First-principles data

## C2HfTa2Zn (space group P6_3/mmc), (10-10) surface plane
DFT (r2SCAN) results
work function: 3.90 eV

## Ge17Se2 (space group P-3m1)
r²SCAN+rVV10 results
shear modulus: 45 GPa
Young's modulus: 112 GPa

## Fe3Ir (space group Fm-3m)
DFT (r2SCAN) results
volume: 12.7 Å³ per atom

## GdMgBO4 (space group Pnma)
DFT (r2SCAN) results
density: 6.07 g/cm³
energy above competing phases: 75 meV/atom
cohesive energy: 6.47 eV/atom

## Co2Mg5N14Ti7 (space group C2/m)
DFT (r2SCAN) results
net moment: 0.00 μB per atom

## S4TiTl (space group P2_1/c)
DD-RSH-CAM with spin-orbit coupling results
calculated excess of the least direct gap over the band gap by DD-RSH-CAM: 0.08 eV

## C54 Ge2Ti (space group Fddd), compare: mixture
RPBE against the same mixture relaxed again results
energy in RPBE above the mixture of its competing phases: 12 meV per atom

## pyrochlore Ge2Lu2O7
DFT (r2SCAN) results
density: 8.47 g/cm³
energy above competing phases: -47 meV/atom
cohesive energy: 6.09 eV/atom